Calculated properties

[HSE06] AgZn7Ni8O16 (R-3m): E_form = -1.31 eV per atom